According to r2SCAN, a neutral vacancy on the O sublattice (VO) in calcium lead zirconium oxide (Ca2PbZrO6) in No. 14 (in the oxygen-rich limit) has an energy of formation of 3.04 eV.
According to r2SCAN, a neutral vacancy on the Zn sublattice (VZn) in zinc beryllium sulfide (Zn20BeS20) in No. 1 (in the zinc-rich limit) has an energy of formation of 0.25 eV.
According to r²SCAN+U, a neutral O vacancy in SrNd2Co2Si3O12 in I41/acd (O-rich) has an energy of formation of 6.27 eV.
At the r²SCAN+rVV10 level, a neutral As vacancy in RhAsSe in P21 (As-rich) shows an energy of formation of 2.97 eV.
At the r²SCAN+rVV10 level, a neutral vacancy on the Cd sublattice (VCd) in ordered Cd0.8Zn0.2Se in No. 160 (in the cadmium-rich limit) shows an energy of formation of 3.50 eV.
At the r2SCAN level, a neutral vacancy on the O sublattice (VO) in barium iridium oxide (BaIr2O6) in No. 146 (in the oxygen-rich limit) shows an energy of formation of 2.56 eV.
At the r2SCAN level, a neutral vacancy on the S sublattice (VS) in potassium lutetium copper sulfide (KLu2CuS4) in No. 63 (in the sulfur-rich limit) shows an energy of formation of 3.69 eV.
According to r²SCAN+U, a neutral vacancy on the Ni sublattice (VNi) in NiC2O4 in No. 14 (in the nickel-rich limit) has an energy of formation of 3.68 eV.
At the r2SCAN level, a neutral vacancy on the O sublattice (VO) in monoclinic double perovskite Sr2CaMoO6 (in the oxygen-rich limit) shows an energy of formation of 4.79 eV.
According to r2SCAN, a neutral vacancy on the Zr sublattice (VZr) in hafnium zirconium oxide (Hf3Zr9O23) in No. 1 (in the zirconium-rich limit) has an energy of formation of 3.07 eV.
At the r²SCAN+U level, a neutral vacancy on the O sublattice (VO) in W(AsO3)(AsO4) in No. 143 (in the oxygen-rich limit) shows an energy of formation of 1.33 eV.
According to r2SCAN, a neutral vacancy on the Sb sublattice (VSb) in thorium ruthenium antimonide (Th6RuSb2) in No. 189 (in the antimony-rich limit) has an energy of formation of 3.85 eV.
At the r2SCAN level, a neutral Be vacancy in BeCN2 in Pnma (Be-rich) shows an energy of formation of 6.95 eV.
At the r2SCAN level, a neutral vacancy on the O sublattice (VO) in lithium gallium aluminum oxide (LiGa2Al3O8) in No. 212 (in the oxygen-rich limit) shows an energy of formation of 5.80 eV.
At the r²SCAN+U level, a neutral V vacancy in Al2VO4 in Pmma (V-rich) shows an energy of formation of 0.91 eV.
At the r2SCAN level, a neutral vacancy on the Cu sublattice (VCu) in intermetallic HfCu4Ag in No. 216 (in the copper-rich limit) shows an energy of formation of 1.27 eV.
According to r2SCAN, a neutral vacancy on the Hf sublattice (VHf) in intermetallic HfPt3 in No. 194 (in the hafnium-rich limit) has an energy of formation of 5.80 eV.
According to r2SCAN, a neutral vacancy on the Ga sublattice (VGa) in iron gallium aluminum selenide (FeGaAlSe4) in No. 82 (in the gallium-rich limit) has an energy of formation of 2.69 eV.
At the r2SCAN level, a neutral vacancy on the O sublattice (VO) in BaNi2(AsO4)2 in No. 148 (in the oxygen-rich limit) shows an energy of formation of 2.35 eV.
According to r2SCAN, a neutral O vacancy in MnTa3O6 in P6322 (O-rich) has an energy of formation of 5.48 eV.
At the r2SCAN level, a neutral vacancy on the Ga sublattice (VGa) in lanthanum bismuth gallium oxide (La3Bi2Ga3O12) in No. 230 (in the gallium-rich limit) shows an energy of formation of 5.45 eV.
According to r²SCAN+U, a neutral vacancy on the Sn sublattice (VSn) in potassium nickel tin oxide (K9Ni5Sn5O19) in No. 1 (in the tin-rich limit) has an energy of formation of 1.44 eV.
According to r2SCAN, a neutral N vacancy in MgAl2N2 in R-3m (N-rich) has an energy of formation of 4.45 eV.
According to r2SCAN, a neutral vacancy on the O sublattice (VO) in TiAs2O7 in No. 14 (in the oxygen-rich limit) has an energy of formation of 1.90 eV.